| crystal | space group | case | theory | calculated min. direct gap [eV] |
|---|---|---|---|---|
| In4Se3S | Pm | sheet, 2 layers | r2SCAN+rVV10 | 1.583 |